Computed values

| Crystal | Symmetry | Case | Method | Remark | Result |
|---|---|---|---|---|---|
| fragmentation of gaseous LaCl₃(NH₃)⁺ to LaCl₂(NH₃)⁺ and a neutral Cl atom | - | - | ωB97M-V//ωB97X-D3(BJ) | not checked against measurements | reaction energy for dissociation at 0 K 0.99 eV |
| non-polar orthorhombic HfO₂ (space group Pbcn) doped with 6.25 cat.% B and charge-balanced by oxygen vacancies on 1.56% of oxygen sites | - | 0 GPa, Hf₃₀B₂O₆₃ quasirandom supercell, single configuration | DFT-r2SCAN | not checked against measurements | calculated Eg (counting any defect levels) 4.58 eV |
| amorphous In-Ga-Zn oxide (In:Ga:Zn = 3:1:2) | - | O atom (bonded to 2 In and 1 Ga; 2.60 Å from the defect) at an O vacancy holding one H (charge -1; as H on metal; the missing O was bonded to 3 In and 1 Zn; nearest metals In at 1.7 Å, In at 2.1 Å, In at 2.5 Å, In at 2.7 Å and Zn at 3.7 Å) | LAK on r2SCAN geometries | such values missed their lab check; a learned potential made the glass; it may ionize in a larger cell; metals trap two of the electrons, and in HSE06 such forms are almost never as stable as charge +1 | electric quadrupole coupling constant C_Q of the O-17 nucleus 4.79 MHz |
| CaSi | Cmcm, #63 | point defect Va_Ca | RPBE + defect scattering theory | not checked against measurements | average residual resistivity per at.% over crystal directions, dilute limit 28.5 μΩ cm per at.% |
| isolated neutral Zn–Nb diatomic system | - | zero of energy at infinitely separated atoms, lowest electronic state obtained | scalar-relativistic LDA | not checked against measurements | two-body interaction energy at 0.7 Å separation 571.5 eV; two-body interaction energy at 0.8 Å separation 332.0 eV; two-body interaction energy at 0.9 Å separation 203.1 eV; two-body interaction energy at 1 Å separation 128.1 eV; two-body interaction energy at 1.1 Å separation 81.90 eV; two-body interaction energy at 1.2 Å separation 52.70 eV |
| single Au adatom on 2% biaxially tensile-strained freestanding monolayer 2H-MoS₂ | - | - | r2SCAN+rVV10 | - | charge state with the lowest formation energy at midgap EF 0.00 e |
| otherwise H-covered Si(110) | - | reaction SnH4(g) → SnH3* + H* (dissociative adsorption) at two bonded surface atoms (bare Si and bare Si), 1.25 nm² cell | HSE06-D3(BJ)//r2SCAN+rVV10 | r2SCAN+rVV10 missed its lab check on barriers | activation energy with respect to the adsorbed reactant 0.09 eV; TS energy vs. separated reactants -0.63 eV; activation energy of the reverse reaction 2.17 eV |
| β-Ga2O3 | C2/m | P on Ga's site, tetrahedral Ga site, charge +2, no free-carrier scattering, 1e20 defects/cm³, averaged over directions | PBEsol (partly with r2SCAN force constants) + T-matrix and Boltzmann transport | the same calculation in r2SCAN missed its lab check on dopants that give free carriers; the defect's scattering is probably a little low; probably a little high, from the phonon mesh | reduction in lattice thermal conductivity at room temperature 15 %; Δ(1/κ) at room temperature 11 m K/kW |